First-principles data

Task: estimate the DFT-r2SCAN result for Nb segregated at the Σ5 (210)[001] symmetric tilt grain boundary in fcc Rh (most stable site, one solute atom per 0.81 nm²).
Answer: minimum Nb-Rh distance from the solute 2.61 Å, net Bader charge of the Nb solute 1.51 e and Voronoi volume VV of solute Nb 15.3 Å^3